First-principles data

Formula	Space group	Case	Method	Remark	Result
CoTiSi	#62	[010] axis strained uniaxially by -1.5%	DFT (PBE)	-	energy difference ΔE with respect to the unstrained lattice 2.006 meV per atom; σ_uniaxial (tensile > 0) -2.960 GPa
Pb2TiZrO6	P4/mmm	-	DFT (PBEsol)	-	enthalpy of formation -2.41 eV/atom
B2 AlIr	#221	-	r²SCAN+rVV10	-	G_VRH 113.0 GPa; aggregate Young's modulus Y (VRH) 295.8 GPa; elastic stiffness c11 360.6 GPa; elastic stiffness c12 206.8 GPa; elastic stiffness c44 146.2 GPa
Zn₇SeSTe₅	#8	-	WC	-	enthalpy of formation -0.39 eV/atom
TeMoO₆	-	2D form, cell parameters taken from WMoO₆	r²SCAN+SOC	doubtful	VBM depth below vacuum 8.18 eV
Ni5CuSb2	Amm2	-	DFT (PBE)	-	enthalpy of formation -0.10 eV/atom
GaNb₂C MAX phase	-	-	DFT (PBEsol)	-	electronic density of states near the Fermi level (within about 0.2 eV) 0.424 states/eV per atom
SnSiN₂O	#9	-	DFT (PBE)	doubtful: it includes the strain energy of another functional's geometry	enthalpy of formation -0.78 eV/atom